Relaxed structures from a DFT study of interstitial Ni in Zn4SeS3 (P-43m)

They can include metastable forms and reference structures, such as a clean host or a free molecule. Learned potentials proposed many of the starting structures, and made any amorphous part.

A periodic cell (NiS18Se6Zn24, charge +2, atomic moments summing to 1.8 μB), relaxed in r2SCAN:
49
Lattice="-5.4591 -5.4591 5.4591 -5.4591 5.4591 5.4591 -5.4591 0 -10.9182" pbc="T T T"
S -8.187 0.002 -8.174
Zn -6.867 1.398 -6.855
S -8.188 -2.807 -5.46
Se -10.906 0.013 -5.457
Se -5.469 0.011 -5.461
S -8.189 2.838 -5.461
Zn -9.506 1.396 -4.062
Zn -6.832 -1.407 -4.044
Zn -9.632 -3.928 -3.934
S -10.859 2.804 -2.796
S -10.976 -2.657 -2.669
S -5.447 -2.711 -2.723
S -8.186 0 -2.743
S -2.704 -0.01 -2.71
S -13.677 0.019 -2.643
S -5.379 2.652 -2.642
Zn -12.201 1.534 -1.525
Zn -6.813 -4.022 -1.39
Zn -9.496 -1.383 -1.392
Zn -4.041 -1.396 -1.388
Zn -6.87 1.366 -1.36
Zn -9.512 4.098 -1.4
S -8.201 -2.735 -0.014
Se -16.314 0.017 -0.006
Ni -13.644 -0.041 -0.002
Se -10.978 0.015 0.004
Se -5.459 -0.029 -0.003
S -8.223 2.729 -0.03
Zn -9.48 -4.092 1.403
Zn -6.874 -1.395 1.387
Zn -1.422 -1.381 1.391
Zn -9.522 1.44 1.43
Zn -4.046 1.363 1.358
Zn -6.903 4.069 1.362
Zn -12.15 -1.527 1.547
S -13.616 0.014 2.641
S -5.534 2.649 2.641
S -5.467 -2.711 2.722
S -8.215 -0.01 2.705
Zn -4.227 3.934 3.911
Zn -6.853 -4.021 4.026
Zn -4.084 -1.406 4.044
Zn -9.471 -1.39 4.099
Zn -6.895 1.364 4.053
S -8.151 -2.734 5.487
Se -10.919 -0.011 5.457
S -8.172 2.722 5.47
Zn -9.567 1.439 6.844
Zn -6.867 -1.36 6.859

A periodic cell (NiS18Se6Zn24, charge +4), relaxed in r2SCAN with forces of up to 0.10 eV/Å left:
49
Lattice="-5.4591 -5.4591 5.4591 -5.4591 5.4591 5.4591 -5.4591 0 -10.9182" pbc="T T T"
S -8.172 0.005 -8.17
Zn -6.879 1.44 -6.849
S -8.176 -2.876 -5.455
Se -10.891 0.002 -5.468
Se -5.491 0.018 -5.459
S -8.202 2.928 -5.468
Zn -12.316 -1.377 -4.055
Zn -9.514 1.414 -4.058
Zn -6.828 -1.415 -4.009
Zn -9.627 -3.935 -3.903
S -10.857 2.803 -2.797
S -10.973 -2.663 -2.67
S -5.434 -2.702 -2.701
S -8.207 -0.007 -2.745
S -2.679 -0.019 -2.702
S -13.688 0.009 -2.644
S -5.377 2.627 -2.637
Zn -12.199 1.529 -1.558
Zn -6.821 -3.979 -1.381
Zn -9.52 -1.385 -1.393
Zn -4.026 -1.388 -1.378
Zn -6.884 1.359 -1.372
Zn -9.536 4.092 -1.4
S -8.228 -2.734 -0.003
Se -16.259 0.01 -0.012
Ni -13.644 -0.038 -0.004
Se -11.03 0.019 0.01
Se -5.459 -0.032 0
S -8.235 2.72 -0.044
Zn -9.475 -4.104 1.426
Zn -6.888 -1.396 1.391
Zn -1.404 -1.378 1.404
Zn -4.039 1.364 1.373
Zn -9.518 1.468 1.446
Zn -6.913 4.052 1.353
Zn -12.137 -1.528 1.586
S -13.6 -0.003 2.642
S -5.546 2.639 2.62
S -5.465 -2.707 2.701
S -8.232 -0.019 2.699
Zn -4.248 3.931 3.871
Zn -6.842 -3.994 4.016
Zn -4.077 -1.42 4.021
Zn -6.89 1.363 4.041
Zn -9.472 -1.413 4.091
S -8.143 -2.742 5.483
Se -10.916 -0.022 5.452
S -8.139 2.732 5.467
Zn -9.559 1.475 6.822

A periodic cell (NiS18Se6Zn24, charge +4, atomic moments summing to 3.3 μB), relaxed in r2SCAN:
49
Lattice="-5.4591 -5.4591 5.4591 -5.4591 5.4591 5.4591 -5.4591 0 -10.9182" pbc="T T T"
Zn -6.848 -1.363 -9.517
S -8.143 0.006 -8.146
Zn -9.501 -1.41 -6.861
Zn -6.865 1.437 -6.817
Se -10.893 0.002 -5.458
Se -5.449 0.014 -5.456
S -8.174 -2.803 -5.44
S -8.182 2.851 -5.435
Zn -9.499 1.419 -4.062
Zn -6.837 -1.399 -4.043
Zn -9.646 -3.893 -3.913
S -10.846 2.811 -2.786
S -5.432 -2.683 -2.707
S -8.196 -0.001 -2.743
S -2.659 0.007 -2.714
S -10.981 -2.633 -2.644
S -13.649 0.035 -2.648
S -5.369 2.643 -2.63
Zn -12.194 1.543 -1.523
Zn -6.816 -4.011 -1.4
Zn -9.504 -1.359 -1.379
Zn -4.005 -1.383 -1.398
Zn -6.894 1.361 -1.376
Zn -9.495 4.107 -1.403
S -8.184 -2.715 -0.003
Se -16.291 0.029 -0.002
Se -10.975 0.03 0.035
Se -5.439 -0.013 0.008
S -8.193 2.74 -0.015
Ni -13.631 0.028 0.072
Zn -9.463 -4.089 1.41
Zn -6.878 -1.391 1.426
Zn -4.005 1.358 1.411
Zn -9.522 1.462 1.43
Zn -6.851 4.053 1.386
Zn -12.156 -1.537 1.554
S -13.611 0.035 2.649
S -5.44 -2.693 2.713
S -8.213 0.011 2.723
S -5.494 2.658 2.666
Zn -4.164 3.957 3.928
Zn -6.812 -4.004 4.049
Zn -9.468 -1.401 4.101
Zn -6.871 1.379 4.071
S -8.15 -2.738 5.491
Se -10.897 0.021 5.461
S -8.155 2.749 5.47
Zn -6.866 -1.347 6.866
Zn -9.508 1.442 6.864

A periodic cell (NiS18Se6Zn24), relaxed in r2SCAN:
49
Lattice="-5.4591 -5.4591 5.4591 -5.4591 5.4591 5.4591 -5.4591 0 -10.9182" pbc="T T T"
Zn -6.89 1.369 -6.885
S -8.223 -2.763 -5.523
Se -5.482 -0.023 -5.491
S -8.209 2.698 -5.491
Zn -6.889 -1.447 -4.156
Zn -9.523 -4.053 -4.066
Zn -9.552 1.379 -4.098
Zn -4.093 1.354 -4.068
S -10.977 -2.76 -2.771
S -8.195 0.02 -2.727
S -2.727 -0.004 -2.744
S -10.943 2.692 -2.747
Ni -7.199 -1.839 -1.783
Zn -9.611 -1.44 -1.439
Zn -4.042 -1.409 -1.409
Zn -12.357 1.365 -1.446
Zn -6.857 1.412 -1.411
Zn -9.551 4.017 -1.42
S -8.209 -2.727 0.025
Se -10.948 -0.019 -0.032
Se -5.455 -0.002 -0.002
Se -0.009 -0.003 -0.003
S -8.202 2.72 -0.016
Zn -12.339 -1.434 1.358
Zn -6.869 -1.408 1.403
Zn -9.519 1.355 1.35
Zn -4.064 1.403 1.4
Zn -6.875 4.039 1.393
S -5.478 -2.751 2.713
S -10.928 -2.733 2.695
S -13.694 -0.07 2.683
S -8.201 -0.004 2.72
S -2.748 -0.026 2.709
S -10.863 2.727 2.708
S -5.472 2.721 2.726
Zn -9.533 -1.416 4.032
Zn -4.086 -1.42 4.024
Zn -12.356 1.274 4.002
Zn -6.868 -4.072 4.054
Zn -6.869 1.39 4.052
Zn -4.081 4.054 4.055
S -8.212 -2.745 5.431
Se -10.938 -0.029 5.438
Se -5.478 -0.032 5.438
S -8.186 2.716 5.457
Zn -6.899 -1.416 6.823
Zn -9.549 1.397 6.827
Zn -6.861 4.048 6.849
S -8.229 -0.025 8.148

A periodic cell (NiS18Se6Zn24, charge -2), relaxed in r2SCAN:
49
Lattice="-5.4591 -5.4591 5.4591 -5.4591 5.4591 5.4591 -5.4591 0 -10.9182" pbc="T T T"
Zn -6.939 1.308 -6.904
S -8.216 -2.788 -5.718
Se -5.451 -0.024 -5.5
S -8.246 2.651 -5.541
Se -10.823 -5.373 -5.366
Zn -6.921 -1.501 -4.255
Zn -12.246 4.102 -4.114
Zn -9.502 1.357 -4.05
Zn -8.875 -3.432 -3.432
S -11.176 -2.784 -2.799
S -10.973 2.643 -2.772
S -2.679 0.015 -2.721
S -8.12 0.122 -2.681
Ni -7.551 -2.05 -2.102
Zn -9.712 -1.512 -1.489
Zn -12.38 1.29 -1.52
Zn -3.975 -1.378 -1.381
Zn -6.85 1.49 -1.396
Zn -9.572 3.9 -1.399
Se -10.965 -0.028 -0.024
Se -5.466 0.003 -0.006
S -8.173 -2.665 0.119
S -8.202 2.702 0.07
Zn -12.329 -1.557 1.321
Zn -9.474 -4.087 1.377
Zn -6.875 -1.373 1.447
Zn -9.564 1.377 1.433
Zn -4.081 1.405 1.366
Zn -6.868 4.06 1.403
S -13.722 -0.348 2.649
S -10.866 -2.755 2.693
S -5.497 -2.76 2.7
S -2.784 -0.044 2.654
S -5.47 2.724 2.721
S -8.183 0.03 2.772
S -10.782 2.803 2.775
Zn -12.501 1.222 3.865
Zn -9.556 -1.383 4.02
Zn -4.099 -1.433 3.967
Zn -6.792 -4.127 4.114
Zn -6.843 1.408 4.088
Zn -4.154 4.096 4.102
S -8.251 -2.754 5.373
Se -5.463 -0.056 5.448
Se -10.995 0.011 5.389
S -8.155 2.727 5.49
Zn -6.974 -1.433 6.784
Zn -9.581 1.407 6.795
S -8.299 -0.054 8.096

A periodic cell (NiS18Se6Zn24, charge -1, atomic moments summing to 0.7 μB), relaxed in r2SCAN with forces of up to 0.15 eV/Å left:
49
Lattice="-5.4591 -5.4591 5.4591 -5.4591 5.4591 5.4591 -5.4591 0 -10.9182" pbc="T T T"
Zn -6.94 1.339 -6.912
S -8.207 -2.752 -5.64
Se -5.446 -0.003 -5.528
S -8.244 2.67 -5.524
Se -10.801 -5.356 -5.35
Zn -6.878 -1.439 -4.255
Zn -9.539 1.365 -4.087
Zn -8.913 -3.458 -3.463
S -11.096 -2.753 -2.773
S -10.965 2.668 -2.778
S -5.444 2.699 -2.77
S -8.174 0.048 -2.723
S -2.711 -0.009 -2.735
Ni -7.506 -2.042 -2.049
Zn -12.369 1.334 -1.497
Zn -9.718 -1.443 -1.436
Zn -4.023 -1.402 -1.398
Zn -6.871 1.433 -1.416
Zn -9.563 3.941 -1.428
S -8.196 -2.709 0.046
Se -10.984 -0.004 0.001
Se -5.481 -0.012 -0.019
S -8.209 2.703 0.021
Zn -12.351 -1.517 1.339
Zn -9.508 -4.1 1.385
Zn -6.879 -1.404 1.416
Zn -9.546 1.373 1.398
Zn -4.082 1.391 1.372
Zn -6.877 4.036 1.4
S -5.5 -2.765 2.702
S -13.689 -0.211 2.684
S -8.204 0 2.734
S -2.768 -0.044 2.659
S -5.476 2.71 2.719
S -10.861 2.755 2.742
Zn -9.533 -1.426 4.02
Zn -4.102 -1.423 3.976
Zn -12.394 1.203 3.986
Zn -6.799 -4.154 4.103
Zn -6.871 1.393 4.057
Zn -4.163 4.095 4.098
S -8.225 -2.776 5.392
Se -10.933 -0.035 5.437
Se -5.48 -0.048 5.43
S -8.178 2.721 5.463
Zn -6.95 -1.425 6.791
Zn -9.546 1.405 6.829
Zn -6.798 4.099 6.772
S -8.264 -0.049 8.131

A periodic cell (NiS18Se6Zn24, charge +1, atomic moments summing to 0.9 μB), relaxed in r2SCAN with forces of up to 0.14 eV/Å left:
49
Lattice="-5.4591 -5.4591 5.4591 -5.4591 5.4591 5.4591 -5.4591 0 -10.9182" pbc="T T T"
Zn -6.879 1.39 -6.868
S -8.163 -2.748 -5.496
Se -10.919 -0.01 -5.454
Se -5.438 0.024 -5.48
S -8.189 2.715 -5.473
Zn -9.648 -4.062 -4.059
Zn -6.875 -1.261 -4.071
Zn -9.514 1.399 -4.079
S -10.902 2.729 -2.757
S -10.944 -2.725 -2.724
S -8.197 0.027 -2.714
S -2.716 -0.013 -2.75
Zn -12.287 1.373 -1.472
Zn -9.499 -1.428 -1.428
Zn -4 -1.352 -1.353
Zn -6.831 1.408 -1.404
Zn -9.572 3.999 -1.356
Zn -6.886 -4.078 -1.26
S -8.199 -2.714 0.023
Se -10.894 -0.013 -0.028
Se -5.457 -0.007 -0.004
S -8.158 2.737 -0.023
Zn -9.507 -4.063 1.413
Zn -12.284 -1.459 1.363
Zn -6.835 -1.405 1.407
Zn -9.428 1.358 1.358
Zn -4.053 1.393 1.397
Zn -6.835 4.049 1.399
Ni -12.558 1.702 1.699
S -5.456 -2.756 2.722
S -10.898 -2.737 2.724
S -13.633 -0.037 2.704
S -8.158 -0.015 2.733
S -2.721 -0.022 2.722
S -10.855 2.707 2.701
S -5.447 2.72 2.724
Zn -9.499 -1.409 4.047
Zn -4.124 -1.362 4.006
Zn -4.046 4.047 4.045
Zn -6.868 -4.066 4.055
Zn -6.842 1.402 4.056
Se -5.467 5.436 5.433
S -8.189 -2.745 5.45
Se -10.891 -0.018 5.461
S -8.183 2.716 5.454
Zn -6.877 -1.412 6.839
Zn -6.858 4.05 6.846
Zn -9.505 1.392 6.857
S -8.186 -0.017 8.174

A periodic cell (NiS18Se6Zn24, charge +3, atomic moments summing to 1 μB), relaxed in r2SCAN with forces of up to 0.40 eV/Å left:
49
Lattice="-5.4591 -5.4591 5.4591 -5.4591 5.4591 5.4591 -5.4591 0 -10.9182" pbc="T T T"
S -8.171 -0.01 -8.198
Zn -6.878 1.393 -6.86
Se -5.435 0.043 -5.477
S -8.203 2.722 -5.467
S -8.154 -2.755 -5.396
Se -10.903 -0.017 -5.432
Zn -9.702 -4.025 -4.062
Zn -6.852 -1.232 -4.06
Zn -9.516 1.41 -4.06
Zn -12.308 4.049 -4.055
S -5.535 -2.758 -2.766
S -2.726 -0.001 -2.751
S -10.973 -2.698 -2.715
S -8.202 0.033 -2.708
S -10.905 2.737 -2.742
Zn -9.451 -1.479 -1.489
Zn -12.34 1.404 -1.532
Zn -6.837 1.415 -1.389
Zn -3.922 -1.308 -1.285
Zn -9.601 3.963 -1.304
Zn -6.858 -4.035 -1.229
Se -10.848 -0.025 -0.052
S -8.224 -2.702 0.027
Se -5.464 -0.005 -0.008
S -8.155 2.75 0.003
Ni -12.283 1.291 1.349
Zn -9.53 -4.04 1.428
Zn -12.325 -1.5 1.392
Zn -6.854 -1.404 1.387
Zn -9.371 1.412 1.427
Zn -4.052 1.396 1.4
Zn -6.827 4.059 1.425
S -5.466 -2.752 2.705
S -10.919 -2.718 2.742
S -13.666 0.048 2.722
S -8.155 -0.013 2.749
S -5.447 2.71 2.728
Zn -4.177 -1.302 3.918
Zn -6.867 -4.05 4.044
Zn -4.065 4.042 4.044
Zn -9.492 -1.416 4.056
Zn -6.824 1.4 4.067
Se -5.475 5.435 5.432
S -8.187 -2.747 5.451
Se -10.895 -0.02 5.459
S -8.168 2.701 5.467
Zn -6.902 -1.398 6.838
Zn -9.513 1.389 6.859
S -8.206 -0.013 8.183

A periodic cell (NiS18Se6Zn24, charge +3, atomic moments summing to 2.6 μB), relaxed in r2SCAN:
49
Lattice="-5.4591 -5.4591 5.4591 -5.4591 5.4591 5.4591 -5.4591 0 -10.9182" pbc="T T T"
S -8.177 -0.004 -8.167
Zn -6.868 1.405 -6.846
S -8.188 -2.804 -5.463
Se -10.915 0.009 -5.456
Se -5.457 0.007 -5.462
S -8.191 2.836 -5.459
Zn -6.843 -1.408 -4.052
Zn -9.51 1.4 -4.066
Zn -12.331 -1.361 -4.045
Zn -9.63 -3.92 -3.937
S -8.193 -0.006 -2.75
S -10.86 2.804 -2.8
S -10.979 -2.66 -2.668
S -5.443 -2.704 -2.724
S -2.694 0 -2.72
S -13.672 0.015 -2.636
S -5.377 2.643 -2.633
Zn -12.198 1.541 -1.521
Zn -6.828 -4.028 -1.412
Zn -9.513 -1.377 -1.399
Zn -4.031 -1.402 -1.397
Zn -6.9 1.362 -1.374
Zn -9.512 4.097 -1.414
S -8.19 -2.728 -0.021
Se -16.311 0.023 -0.01
Ni -13.643 -0.039 -0.001
Se -10.981 0.006 0.01
Se -5.453 -0.023 -0.013
S -8.219 2.732 -0.028
Zn -9.487 -4.09 1.398
Zn -6.892 -1.401 1.407
Zn -1.415 -1.379 1.393
Zn -9.536 1.441 1.42
Zn -4.034 1.355 1.39
Zn -6.903 4.061 1.364
Zn -12.157 -1.537 1.547
S -13.619 0.011 2.636
S -5.532 2.651 2.637
S -5.459 -2.701 2.713
S -8.22 -0.004 2.706
Zn -4.222 3.932 3.918
Zn -6.844 -4.018 4.031
Zn -9.477 -1.397 4.103
Zn -4.074 -1.401 4.058
Zn -6.891 1.364 4.058
S -8.156 -2.742 5.485
Se -10.914 0.004 5.451
S -8.172 2.721 5.465
Zn -9.543 1.432 6.863

A periodic cell (NiS18Se6Zn24, charge +2, atomic moments summing to 1.8 μB), relaxed in r2SCAN with forces of up to 0.11 eV/Å left:
49
Lattice="-5.4591 -5.4591 5.4591 -5.4591 5.4591 5.4591 -5.4591 0 -10.9182" pbc="T T T"
Zn -6.847 -1.371 -9.398
S -8.197 0.035 -8.171
Zn -6.835 1.41 -6.846
S -8.205 -2.723 -5.495
Se -5.455 -0.005 -5.457
S -8.165 2.73 -5.454
Se -10.899 0.024 -5.444
Zn -12.298 -1.377 -4.073
Zn -6.901 -1.373 -4.086
Zn -9.437 -3.94 -3.98
Zn -9.506 1.428 -4.049
S -5.506 -2.727 -2.779
S -10.933 -2.715 -2.736
S -8.193 0.016 -2.744
S -2.716 -0.019 -2.7
S -10.911 2.738 -2.723
Zn -6.885 -4.039 -1.429
Zn -14.828 -1.359 -1.38
Zn -9.522 -1.365 -1.42
Zn -4.251 -1.376 -1.43
Zn -12.3 1.412 -1.395
Zn -6.88 1.417 -1.432
Zn -9.524 4.09 -1.42
S -8.191 -2.715 -0.023
Se -10.925 0.004 -0.019
Se -0.027 0.007 -0.032
Se -5.494 0.051 0.012
S -8.217 2.732 -0.039
Zn -6.894 4.099 1.226
Zn -9.628 -3.931 1.301
Zn -3.97 1.368 1.315
Zn -12.309 -1.371 1.384
Zn -6.897 -1.371 1.371
Zn -9.55 1.418 1.36
S -10.93 -2.701 2.737
S -5.468 -2.663 2.709
S -13.66 0.01 2.704
S -8.219 0.023 2.69
S -5.447 2.767 2.71
Zn -9.529 -1.363 4.026
Ni -6.859 4.004 4.013
Zn -6.867 -3.913 4.051
Zn -4.069 -1.366 4.069
Zn -6.872 1.276 4.055
S -8.201 -2.666 5.447
Se -10.905 0.051 5.422
S -8.199 2.778 5.433
Zn -9.599 1.371 6.939
S -8.161 0.037 8.159

A periodic cell (NiS18Se6Zn24, charge +2, atomic moments summing to 1.8 μB), relaxed in r2SCAN with forces of up to 0.14 eV/Å left:
49
Lattice="-5.4591 -5.4591 5.4591 -5.4591 5.4591 5.4591 -5.4591 0 -10.9182" pbc="T T T"
Zn -6.832 1.268 -6.895
Zn -9.377 3.849 -6.705
S -8.218 -2.785 -5.505
Se -5.441 -0.113 -5.476
S -8.13 2.546 -5.411
Zn -9.505 -4.102 -4.099
Zn -6.865 -1.497 -4.098
Zn -9.558 1.252 -4.069
Zn -4.073 1.343 -4.119
S -10.967 -2.822 -2.794
S -8.207 -0.122 -2.77
S -2.662 -0.086 -2.78
S -10.98 2.635 -2.815
S -5.446 2.647 -2.744
Zn -9.567 -1.488 -1.457
Zn -4.099 -1.465 -1.45
Zn -6.864 1.273 -1.487
Zn -9.584 3.978 -1.502
Zn -6.928 -4.096 -1.432
Zn -12.378 1.364 -1.432
Se -10.993 -0.097 -0.083
S -8.29 2.559 -0.134
S -8.231 -2.785 -0.039
Se -5.473 -0.08 -0.023
Zn -7.055 3.828 1.215
Zn -9.605 1.281 1.333
Zn -12.301 -1.479 1.395
Zn -6.916 -1.472 1.351
Zn -4.089 1.335 1.361
S -5.484 -2.857 2.683
S -13.667 -0.078 2.688
S -8.221 -0.061 2.683
S -2.761 -0.064 2.68
S -10.93 2.631 2.705
S -5.469 2.762 2.695
Zn -4.07 -1.461 4.029
Zn -9.54 -1.445 4.008
Zn -6.885 1.327 3.992
Zn -6.992 -4.003 4.108
Se -5.462 5.398 5.348
Se -5.513 -0.075 5.396
S -8.152 2.718 5.358
S -8.261 -2.75 5.459
Se -10.965 -0.082 5.487
Zn -9.46 1.488 6.678
Zn -6.888 -1.462 6.832
Zn -6.883 4.018 6.824
Ni -10.906 -0.165 8.109
S -8.336 -0.074 8.147

A periodic cell (NiS18Se6Zn24, charge +1, atomic moments summing to 0.9 μB), relaxed in r2SCAN with forces of up to 0.12 eV/Å left:
49
Lattice="-5.4591 -5.4591 5.4591 -5.4591 5.4591 5.4591 -5.4591 0 -10.9182" pbc="T T T"
S -8.168 -0.02 -8.163
Zn -9.512 -1.392 -6.823
Zn -6.85 1.409 -6.849
S -8.194 -2.737 -5.45
S -8.19 2.725 -5.468
Se -10.923 -0.005 -5.446
Se -5.449 0.019 -5.449
Zn -9.534 -4.045 -4.056
Zn -6.895 -1.366 -4.098
Zn -9.538 1.42 -4.075
Zn -12.328 -1.381 -4.044
Zn -4.098 1.357 -3.975
Zn -12.281 4.069 -4.038
S -10.934 -2.724 -2.734
S -5.483 -2.713 -2.745
S -13.656 0.007 -2.72
S -8.204 0.03 -2.74
S -2.693 0.005 -2.719
S -10.918 2.724 -2.715
Zn -14.972 -1.394 -1.394
Zn -9.579 -1.356 -1.436
Zn -3.939 -1.381 -1.354
Zn -12.327 1.404 -1.401
Zn -6.899 1.45 -1.421
Zn -9.546 4.051 -1.386
Ni -6.451 -1.884 -0.894
S -8.253 -2.726 -0.018
Se -16.366 -0.004 0.006
Se -10.931 0.021 0.019
Se -5.442 0.078 0.008
S -8.197 2.746 0.017
Zn -12.322 -1.416 1.374
Zn -9.467 1.367 1.38
Zn -6.844 4.04 1.412
Zn -6.803 -1.345 1.548
Zn -3.954 1.448 1.494
S -10.924 -2.713 2.733
S -13.685 -0.047 2.699
S -5.45 2.721 2.737
S -5.434 -2.733 2.765
S -8.192 0.013 2.774
Zn -12.332 1.187 4.034
Zn -6.835 -4.057 4.092
Zn -9.521 -1.423 4.078
Zn -6.829 1.409 4.087
S -8.178 -2.731 5.466
Se -10.891 -0.027 5.493
S -8.156 2.728 5.491
Zn -9.508 1.415 6.872

A periodic cell (NiS18Se6Zn24, charge +1, atomic moments summing to 0.9 μB), relaxed in r2SCAN with forces of up to 0.12 eV/Å left:
49
Lattice="-5.4591 -5.4591 5.4591 -5.4591 5.4591 5.4591 -5.4591 0 -10.9182" pbc="T T T"
Zn -7.012 1.367 -6.838
S -8.234 -2.736 -5.478
Se -5.518 -0.09 -5.461
S -8.262 2.723 -5.465
Zn -9.542 -4.106 -4.117
Zn -9.594 1.396 -4.076
Zn -6.989 -1.484 -3.982
Zn -4.125 1.351 -3.963
S -10.948 -2.741 -2.781
S -5.487 -2.727 -2.735
S -8.219 0.03 -2.749
S -2.755 -0.023 -2.719
S -10.976 2.71 -2.742
S -5.503 2.722 -2.721
Zn -4.086 -1.411 -1.384
Zn -9.576 -1.236 -1.403
Zn -12.375 1.393 -1.42
Zn -6.888 1.396 -1.38
Zn -9.542 3.994 -1.435
Ni -9.893 -3.702 -1.065
S -8.182 -2.739 -0.023
Se -10.992 0.027 0.021
Se -5.511 -0.029 -0.006
Se -0.056 -0.028 -0.003
S -8.221 2.719 -0.002
Zn -12.353 -1.444 1.375
Zn -1.452 -1.41 1.398
Zn -9.552 1.406 1.393
Zn -4.131 1.383 1.4
Zn -6.892 4.041 1.403
Zn -6.848 -1.362 1.488
S -5.501 -2.758 2.745
S -13.674 -0.029 2.713
S -8.248 -0.003 2.734
S -2.797 -0.022 2.718
S -5.515 2.703 2.735
Zn -12.295 1.351 4.035
Zn -4.136 4.049 4.047
Zn -6.899 -4.075 4.076
Zn -9.558 -1.406 4.067
Zn -4.12 -1.404 4.062
Zn -6.906 1.385 4.073
S -8.253 -2.762 5.457
Se -10.951 -0.026 5.469
Se -5.515 -0.027 5.47
S -8.23 2.714 5.463
Zn -7.003 -1.362 6.81
Zn -9.569 1.396 6.849
S -8.259 -0.006 8.197

A periodic cell (NiS18Se6Zn24), relaxed in r2SCAN with forces of up to 0.12 eV/Å left:
49
Lattice="-5.4591 -5.4591 5.4591 -5.4591 5.4591 5.4591 -5.4591 0 -10.9182" pbc="T T T"
Zn -6.843 -1.356 -9.496
S -8.183 0.031 -8.174
Zn -6.854 1.428 -6.849
S -8.196 -2.725 -5.487
Se -5.458 0.005 -5.458
S -8.178 2.758 -5.453
Se -10.909 0.027 -5.445
Zn -9.524 -4.043 -4.078
Zn -6.887 -1.395 -4.098
Zn -9.5 1.422 -4.057
S -10.923 -2.727 -2.75
S -5.466 -2.67 -2.708
S -8.175 0.009 -2.738
S -2.724 0.019 -2.724
S -10.909 2.749 -2.736
Zn -6.9 -4.048 -1.41
Zn -14.971 -1.38 -1.395
Zn -9.519 -1.396 -1.438
Zn -4.037 -1.384 -1.382
Zn -12.32 1.42 -1.433
Zn -6.83 1.397 -1.423
Zn -9.528 4.095 -1.429
Se -10.919 0.005 -0.059
S -8.146 2.784 -0.063
S -8.207 -2.726 -0.014
Se -5.452 0.017 0.01
Zn -9.463 1.434 1.226
Zn -9.515 -4.056 1.401
Zn -12.293 -1.362 1.401
Zn -6.838 -1.439 1.355
Zn -4.056 1.421 1.411
Zn -6.873 4.051 1.432
S -10.917 -2.729 2.711
S -5.454 -2.709 2.744
S -13.659 0.019 2.707
S -8.099 -0.01 2.739
S -5.45 2.749 2.741
Ni -9.879 0.997 3.466
Zn -9.528 -1.407 4.044
Zn -6.868 -4.027 4.063
Zn -4.065 -1.363 4.059
Zn -6.857 1.435 4.079
Se -5.46 -5.437 5.448
S -8.202 -2.707 5.462
Se -10.92 0.037 5.506
S -8.169 2.765 5.497
Zn -6.858 -1.382 6.85
Zn -9.504 1.43 6.89
S -8.186 0.007 8.185

A periodic cell (NiS18Se6Zn24), relaxed in r2SCAN with forces of up to 0.30 eV/Å left:
49
Lattice="-5.4591 -5.4591 5.4591 -5.4591 5.4591 5.4591 -5.4591 0 -10.9182" pbc="T T T"
Zn -6.875 1.423 -6.894
S -8.243 -2.716 -5.509
Se -5.488 0.042 -5.479
S -8.21 2.742 -5.504
Zn -9.555 -4.042 -4.111
Zn -6.845 -1.445 -4.134
Zn -9.518 1.393 -4.105
S -10.946 -2.725 -2.781
S -8.178 -0.032 -2.802
S -5.493 2.745 -2.751
S -10.907 2.763 -2.821
S -5.473 -2.72 -2.731
S -2.767 0.023 -2.739
Zn -9.514 -1.416 -1.467
Zn -6.865 -4.036 -1.404
Zn -4.087 -1.383 -1.405
Zn -12.383 1.404 -1.435
Zn -6.884 1.381 -1.444
Zn -9.506 4.198 -1.431
Ni -10.075 1.922 -0.95
S -8.21 -2.726 -0.02
Se -10.923 -0.088 -0.025
Se -5.489 0.006 -0.013
Se -0.035 0.005 -0.027
S -8.168 2.725 -0.03
Zn -9.553 -4.033 1.38
Zn -12.387 -1.409 1.405
Zn -6.902 -1.379 1.377
Zn -1.462 -1.373 1.369
Zn -9.557 1.39 1.424
Zn -4.094 1.413 1.376
Zn -6.889 4.085 1.422
S -5.495 -2.717 2.691
S -8.219 0.007 2.727
S -2.76 0.017 2.71
S -13.648 0.057 2.689
S -5.48 2.738 2.715
Zn -6.878 -4.038 4.042
Zn -9.557 -1.392 4.047
Zn -4.11 -1.381 4.022
Zn -6.876 1.41 4.043
S -8.219 -2.721 5.439
Se -10.954 -0.002 5.447
Se -5.486 0.009 5.435
S -8.221 2.728 5.433
Zn -6.89 -1.381 6.827
Zn -9.556 1.41 6.829
S -8.218 0.011 8.156
Zn -9.55 -1.381 9.495

A periodic cell (NiS18Se6Zn24, charge +2, atomic moments summing to 1.8 μB), relaxed in r2SCAN:
49
Lattice="-5.4591 -5.4591 5.4591 -5.4591 5.4591 5.4591 -5.4591 0 -10.9182" pbc="T T T"
Zn -6.849 -1.387 -9.522
S -8.177 -0.01 -8.184
Zn -6.958 1.507 -6.952
S -8.216 -2.733 -5.481
Se -10.912 0.001 -5.455
Se -5.448 0.003 -5.435
S -8.183 2.737 -5.444
Zn -9.545 -4.05 -4.087
Zn -12.31 -1.379 -4.061
Zn -7.016 -1.375 -4.08
Zn -9.538 1.41 -4.077
S -2.759 -0.039 -2.765
S -10.91 -2.729 -2.733
S -5.447 -2.686 -2.743
S -13.633 0.008 -2.734
S -8.224 0.025 -2.716
S -10.928 2.728 -2.747
Zn -6.784 1.355 -1.493
Zn -9.544 4.093 -1.536
Zn -14.942 -1.383 -1.407
Zn -9.543 -1.39 -1.397
Zn -12.329 1.417 -1.412
Zn -6.946 -4.097 -1.33
Zn -4.036 -1.389 -1.238
S -8.178 -2.68 -0.004
Se -10.933 0.011 -0.023
Se -5.471 0.038 0.02
S -8.164 2.755 -0.017
Zn -9.507 -3.928 1.405
Zn -12.308 -1.381 1.376
Zn -6.845 -1.376 1.413
Zn -9.513 1.268 1.404
Zn -4.037 1.405 1.412
Ni -9.485 3.993 1.375
Zn -6.674 4.087 1.423
S -10.913 -2.681 2.732
S -5.452 -2.72 2.704
S -13.636 0.03 2.695
S -8.157 0.007 2.747
S -5.42 2.719 2.754
Zn -9.483 -1.389 4.059
Zn -4.076 -1.382 4.058
Zn -6.83 1.403 4.076
Zn -6.751 -3.936 4.156
Se -10.885 0.037 5.422
Se -5.458 5.444 5.437
S -8.194 -2.723 5.467
S -8.158 2.712 5.482
Zn -9.5 1.401 6.873
